DFT results

crystal  space group  system  functional  remark  result
ordered Mg$_{0.4}$Cd$_{0.6}$Te$_{0.2}$S$_{0.8}$  I$\bar{4}$m2  Li at the Cd position, 2a position with (x, y, z) = (0, 0, 0)  r2SCAN+rVV10 with HSE06 band edges  -  (0/1−) acceptor level above the valence band 0.11 eV; (0/1−) acceptor level below the conduction band 1.66 eV
α-MoO3  Pnma  Cl on O's site, site 4c at 0.23 0.25 0.03  r2SCAN+rVV10 with HSE06 band edges  further charges may be stable  unpaired electron number in the q = +1 state 0.00; unpaired electron number in the q = 0 state 1
(001)-oriented La$_{11}$Y$_{5}$O$_{24}$ surface  C2  outermost layer LaO$_{2}$, subsurface LaYO$_{2}$, LaO$_{2}$, LaO$_{2}$, Y$_{2}$O$_{2}$, LaO$_{2}$, LaO$_{2}$ and La$_{2}$O, from the bulk band edges  HSE06 hybrid DFT  -  conduction band minimum below the vacuum level 0.26 eV
ordered Mg$_{0.25}$Cd$_{0.75}$Te  Amm2  F at the Te position, 2b position, fractional coordinates 0.5, 0, 0.12, optimal growth conditions for forming the defect  r2SCAN+rVV10 with HSE06 band edges  -  formation energy in the +1 charge state with the Fermi level at the valence band maximum 0.64 eV; formation energy in the -1 charge state with the Fermi level at the valence band maximum 3.23 eV